Simulation summary

At the DFT-r2SCAN level, FeGe4P4 (space group P1, triclinic) shows a maximum Pockels coefficient r_max of 3.21 pm/V, a largest product of the cubed refractive index and the Pockels coefficient of 211 pm/V and a maximum n³r/ε with ε along the applied field of 11.2 pm/V.